CaY2Mg9 (space group R-3m)
functional: r2SCAN
site moments (Y): 0.20 μB

Pt6NbLi (space group #123)
functional: r2SCAN
mean Bader basin volume (Li): 3.0 Å³
mean Bader basin volume (Nb): 11.3 Å³
mean Bader basin volume (Pt): 17.5 Å³

SnIrP (space group #14)
functional: r2SCAN
states at Fermi level with spin-orbit coupling: 0.31 per eV per atom

Fe8Nb3Ti (space group #160)
functional: r2SCAN
plasma frequency: 3.14 eV
rms Fermi velocity: 2.40 ×10⁵ m/s
resistivity times mean free path: 14.0 ×10⁻¹⁶ Ω m²
lowest plasma frequency: 2.87 eV
highest plasma frequency: 3.27 eV
resistivity times mean free path along best axis: 12.9 ×10⁻¹⁶ Ω m²